Computed values

Mg2Se3O (No. 4) (in the Mg2S3O lattice) was studied in DD-PBE0, where its theoretical smallest direct gap equals 1.952 eV.
IrRuCuAl (F-43m) was studied in DFT-PBEsol, where its density of states within about 0.2 eV of the Fermi level equals 1.144 states/eV per atom, its mean Fermi velocity equals 3.389 10⁵ m/s, its shear modulus (Hill average) equals 109.1 GPa, its Young's modulus (Hill average) equals 284.5 GPa, its elastic constant C11 equals 318.3 GPa and its elastic constant C12 equals 204.7 GPa.
Al5N2PAs2 (No. 160) was studied in N12, where its volume equals 16.3 Å³/atom.
In experiments on unstrained V3Ge (A15, Pm-3n), the band gap is 0 eV (a metal, no gap). Cr3Si-type V3Ge (uniaxially strained by -0.5% along [001]) was studied in HSE12s, where its theoretical band gap equals 0.00 eV.
Within r2SCAN-L, Ta4WRu3 (No. 139) is found to have a density of states within about 0.2 eV of the Fermi level of 0.848 states/eV per atom.
Within PET-MAD-S 1.6 (machine-learned potential), Sn5GeSi4C2 (Cm) (+1% biaxial strain in the (001) plane) (remark: without LO-TO splitting) is found to have a top optical phonon of 776 cm-1.
Within DFT-HSE06, Y3LiCu2 (No. 123) is found to have an elastic constant C33 of 58.51 GPa, an elastic constant C44 of 30.25 GPa, a Poisson's ratio (Hill average) of 0.258, a longitudinal speed of sound in a polycrystal of 4.144 km/s, a transverse speed of sound in a polycrystal of 2.368 km/s and an elastic Debye temperature of 276.6 K.
Experiment gives LaI3 (Cmcm) a formation enthalpy of -699 kJ/mol (298 K). Within rev-vdW-DF2, LaI3 (No. 63) is found to have an energy of formation of -1.94 eV/atom.
MgZr3N (No. 221) was studied in DFT-r2SCAN, where its energy of formation equals -0.83 eV/atom.
Within DFT-r2SCAN, AuAg2In (No. 123) is found to have an elastic constant C13 of 86.79 GPa, an elastic constant C33 of 120.3 GPa, an elastic constant C44 of 30.52 GPa and a Poisson's ratio (Hill average) of 0.399.
Cs2Rb2Li2BiSb (No. 6) was studied in r2SCAN+D3(BJ)-ATM (remark: doubtful), where its hole mass (harmonic mean over directions) equals 1.822 m_e.
Within DFT (LDA), Pd5ZnP (P4/mmm) is found to have a volume of 14.1 Å³/atom.